MoF6* + H* → MoF5* + HF* on the Si-terminated (10-11) surface of hexagonal MoSi2 was studied in rev-vdW-DF2 (remark: this method missed its lab check; the surface itself rearranges; only an estimate, as no saddle converged), where its activation barrier from the separately adsorbed reactants equals 1.38 eV.
Within optB88-vdW//rev-vdW-DF2, CH2C(CH)CH2 adsorbed on Al-terminated RuAl(100) (remark: the same calculation in rev-vdW-DF2 missed its lab check) is found to have a formation energy (against CH4(g) and H2(g)) of 3.36 eV.
S migration by the interstitial mechanism in diamond-cubic Ge [Fd-3m] (path: the lowest for long-range travel, charge 0) was studied in DD-r2SCAN, where its migration barrier equals 1.38 eV.
Within r2SCAN-D4//PBE0-D3(BJ), the gas-phase reaction TaCl4(NHEt) → TaCl4(NH2) + C2H4 (remark: not checked against measurements) is found to have a reaction enthalpy at 298 K of 77.4 kJ/mol.
Within optB88-vdW//r2SCAN+rVV10, an inhibitor layer of ethanol (bound by EtOH → C2H5O* + ½ H2) on bare TiN(100) (1.78 nm² cell) (remark: r2SCAN+rVV10 missed its lab check on layers' densities and losses) is found to have a reaction energy per added molecule (from 0 to 0.6 per nm²) of -1.38 eV, a reaction energy per added molecule (from 0.6 to 1.1 per nm²) of -1.50 eV, a reaction energy per added molecule (from 1.1 to 2.2 per nm²) of -1.54 eV, a reaction energy per added molecule (from 2.2 to 2.8 per nm²) of -1.53 eV, a reaction energy per added molecule (from 2.8 to 3.9 per nm²) of -1.64 eV and a reaction energy per added molecule (from 3.9 to 4.5 per nm²) of -1.63 eV.
The reaction SiH3(nBu) → C4H11Si* + H* (by C-H scission; SiH3(nBu) = butylsilane) on clean Ru(0001) surface (1.01 nm² supercell, gas pressure 10 Pa) was studied in transition-state theory on optB88-vdW//r2SCAN+rVV10 (remark: r2SCAN+rVV10 missed its lab check on sticking probabilities; other bonds change too; with estimated vibrations), where its log10 of the net rate per site in s⁻¹, ignoring competing reactions (150 °C) equals 4.4, its log10 of the net rate per site in s⁻¹, ignoring competing reactions (250 °C) equals 4.4, its log10 of the net rate per site in s⁻¹, ignoring competing reactions (350 °C) equals 4.4 and its log10 of the net rate per site in s⁻¹, ignoring competing reactions (450 °C) equals 4.3.
Within PBEsol on r2SCAN+rVV10 geometries, a substrate-free HfO2 film 6 cation layers thick, cut parallel to the (-111) plane of the monoclinic P21/c crystal (bare, doped with 1 La for Hf and 1 interstitial H per 44 Å² cell, dopants in the middle layers) (remark: not checked against measurements) is found to have a solution energy (taking up hexagonal La2O3 and H2O and giving off monoclinic HfO2) of 0.896 eV per La and a magnitude of the change on doping in the vacuum-level step of 0.58 eV.
Within PBEsol + Boltzmann transport with a constant mean free path, Al4OSi6Sr10 [Immm] (r2SCAN-relaxed structure, a < b < c) (remark: the same calculation in r2SCAN missed its lab check; the mean Hall coefficient's sign depends on the scattering that is assumed; so anisotropic that a polycrystal's value can lie far from the mean) is found to have an ordinary weak-field Hall coefficient at 295 K (negative if electron-like) (field along a) of 123 ×10⁻¹⁰ m³/C, an ordinary weak-field Hall coefficient at 295 K (negative if electron-like) (field along b) of -1.59 ×10⁻¹⁰ m³/C, an ordinary weak-field Hall coefficient at 295 K (negative if electron-like) (field along c) of -11.2 ×10⁻¹⁰ m³/C and an ordinary weak-field Hall coefficient at 295 K (negative if electron-like) (averaged over directions) of 36.8 ×10⁻¹⁰ m³/C.